{"formula": "ordered TlMg0.5Zn0.5H3", "sg": "#225", "case": "+1.6% biaxial strain parallel to (110)", "xc": "PBE", "energy relative to the unstrained structure [meV atom⁻¹]": 1.941, "mean in-plane normal stress in the tension-positive convention [GPa]": 1.462}
{"formula": "ZrNbN2", "sg": "#156", "case": "+4.5% shear, axes [11-20] and [1-100]", "xc": "LDA", "density of states N(E) averaged over approximately EF ± 0.4 eV [states/eV per atom]": 0.408}
{"formula": "PbGe7", "sg": "#25", "xc": "PET-OMat-S (machine-learned potential)", "formation enthalpy [eV/atom]": 0.09}
{"formula": "Pd3GaBiS2", "sg": "#166", "xc": "PBE", "formation enthalpy [eV/atom]": -0.33}
{"formula": "Li2CdSrH6", "sg": "P4/mmm", "xc": "PBEsol", "formation enthalpy [eV/atom]": -0.12}
{"formula": "B3PSb2", "sg": "#156", "case": "ε_biax = +2% in the (0001) plane, all other strains zero", "xc": "PBEsol", "calculated minimum direct energy gap [eV]": 0.688}
{"formula": "SnSi2O6", "sg": "#5", "xc": "PBE", "remark": "doubtful", "harmonic average of the effective mass of holes over crystal directions [m0]": 3.163}
{"formula": "ordered Na0.5Li0.5TaO3", "sg": "#38", "xc": "MACE-MPA-0+D3(BJ) (machine-learned potential)", "volume per atom [Å^3/atom]": 12.5}
{"formula": "sodium ferrate(V)", "sg": "#31", "case": "-0.8% biaxial strain parallel to (001)", "xc": "LDA", "highest spin magnetic moment among all atomic sites [μB]": 1.918, "energy relative to the unstrained structure [meV atom⁻¹]": 0.615, "mean in-plane normal stress in the tension-positive convention [GPa]": -0.934}
{"formula": "Sr5V4O15", "sg": "#164", "xc": "r2SCAN", "highest spin magnetic moment among all atomic sites [μB]": 0.000}
{"formula": "hexagonal Na3Sb", "sg": "P63/mmc", "case": "+1% uniaxial strain along [1-100]", "xc": "PET-OMat-S (machine-learned potential)", "remark": "without LO-TO splitting", "highest-frequency Γ mode without LO–TO splitting [cm-1]": 190}
{"formula": "Mg3SSeTe", "sg": "#156", "xc": "PBEsol", "formation enthalpy [eV/atom]": -1.12}